DFT results

We ran HSE06 hybrid DFT on tetragonal Cs2NbI5Br (I4mm) and found that its theoretical band gap E_g is 1.33 eV. We ran r2SCAN meta-GGA on monoclinic Li3PaS4 (P2/c) and found that its theoretical band gap E_g is 2.00 eV.